Calculated properties

With r²SCAN+rVV10, we obtain for CsK2Au3S3 [Cmcm] a ΔE_f of -0.8 eV/atom.
With r²SCAN, we obtain for Zr3Cu2Zn4 [#141] a calculated density of 7.59 g/cm3, a decomposition energy (negative if stable) of 16 meV atom⁻¹, a cohesion energy of 3.71 eV/atom and a DOS at the Fermi level of 0.41 per eV per atom.
With r²SCAN, we obtain for Co3Ni4Cu [#139] a net magnetic moment μ of 1.1 μB/atom.
Calculations on PrIn4Te5 [#166] with r²SCAN yield a calculated density of 6.25 g/cm3, a decomposition energy (negative if stable) of 92 meV atom⁻¹ and a DOS at the Fermi level of 0.44 per eV per atom.
With r²SCAN, we obtain for BaIn [#63] a net magnetic moment μ of 0.0 μB/atom.
With r²SCAN+rVV10, we obtain for CaAgUCl6 [#147] a maximum atomic magnetic moment μ_max of 2.75 μ_B and a saturation magnetic polarisation J_s of 0.17 T.
With PBE, we obtain for MgPtB [#198] (no spin) an average volume per atom of 15 A^3/atom.
With r²SCAN+rVV10, we obtain for BiSiS3 [Pc] a ΔE_f of -0.6 eV/atom.
Calculations on Lu2Fe3Si [R-3m] with r²SCAN yield a ΔE_f of -0.3 eV/atom.
With r²SCAN, we obtain for Sc2Pt2In [#127] a calculated density of 10.38 g/cm3, a decomposition energy (negative if stable) of -4 meV atom⁻¹, a cohesion energy of 5.51 eV/atom and a DOS at the Fermi level of 0.51 per eV per atom.
With r²SCAN, we obtain for FeN [#131] a degree of spin polarisation of a current flowing in the best direction of 36 %, a max. AM spin splitting of 1.73 eV, an average altermagnetic spin splitting of 0.608 eV and an altermagnetic (AM) stabilisation energy ΔE = min(E_non-AM) − min(E_AM) of 0.9 meV per magnetic atom.
Calculations on KYP2O6 [#163] with r²SCAN yield a net magnetic moment μ of 0.0 μB/atom.